First-principles data

## tin disulfide [I4̄2d]
PBEsol+D3(BJ) results
calculated widest DOS gap near the Fermi level EF: 1.843 eV
calculated electronic gap between occupied and empty levels: 1.843 eV
lab value: SnS2 (P-3m1): band gap 2.17 eV

## (110)-oriented InTl₄Br₅ surface [I4/m], 22.0 Å film
SCAN+rVV10 results
remark: doubtful: it includes the strain energy of another functional's geometry
surface energy per unit area: 0.17 J/m²